First-principles data

Within MS1, ScRuIn(10$\bar{1}$0) surface [P$\bar{6}$2m] (17.5-Å-thick slab) is found to have a density of states N(E) averaged over approximately E$_F$ ± 0.2 eV of 0.653 states/eV per atom. Within GGA-PBEsol, NiAl$_5$(110) surface [P4/mmm] (9.9-Å-thick slab) is found to have a density of states N(E) averaged over approximately E$_F$ ± 0.2 eV of 0.426 states/eV per atom. Within r²SCAN, a (0001)-cut slab of Co (cobalt) (ca. 15 Å thick, outermost cobalt exchanged for iron) is found to have a density of states N(E) averaged over approximately E$_F$ ± 0.2 eV of 0.801 states/eV per atom, a near-E$_F$ spin polarization of -61.54 % and a largest atomic spin magnetic moment of 3.165 Bohr magnetons. Within r²SCAN, La$_5$As$_4$Bi [R$\bar{3}$m] is found to have a density of states N(E) averaged over approximately E$_F$ ± 0.2 eV of 0.125 states/eV per atom. RhNi$_2$Te$_6$(11$\bar{2}$0) surface [P$\bar{3}$1m] (13.4-Å-thick slab) was studied in r²SCAN+rVV10, where its density of states N(E) averaged over approximately E$_F$ ± 0.2 eV equals 0.483 states/eV per atom. The (10-11) surface of HfNi6Ge6 [P6/mmm] (3.8 Å film) was studied in BEEF-vdW, where its density of states N(E) averaged over approximately E$_F$ ± 0.2 eV equals 1.045 states/eV per atom. A (10-11) film of VB2 (about 8 Å thick, with Hf for the outermost V) was studied in HSE06, where its density of states N(E) averaged over approximately E$_F$ ± 0.2 eV equals 0.227 states/eV per atom. Sr2RhGa6 [P-3m1] was studied in TM, where its density of states N(E) averaged over approximately E$_F$ ± 0.2 eV equals 0.454 states/eV per atom.